Ru(0001), with a full layer of H in fcc hollows, surface Ru atom (bonded to 3 H and 9 Ru, and to N of the adsorbate; 0.1 Å above the adsorbate-free surface's top heavy atom) beside intact adsorbed BuNH2, coverage 0.99 per nm² by r2SCAN+rVV10 → shortest Ru–H bond 1.88 angstrom, d_max(Ru–H) 1.99 angstrom, shortest Ru–Ru bond length 2.70 angstrom, d_max(Ru–Ru) 2.73 angstrom, length of the Ru-N bond to the adsorbed species 2.41 angstrom